First-principles data

We ran TASK on an O vacancy with 2 N in place of 2 O beside it near the interface of amorphous Al2O3 on bixbyite In2O3(001) (0.0 Å into the bixbyite In2O3 from interface 1) (remark: one site in one model; shallow levels aren't counted; involves a charge at which two N have bonded as N2 or its anion; the defect moves or rebonds away from this site; includes a wider rearrangement of the stack; a charge that is stable in HSE06 wasn't tried in r2SCAN) and found that its most stable charge state for EF at the bixbyite In2O3 VBM is 6 e.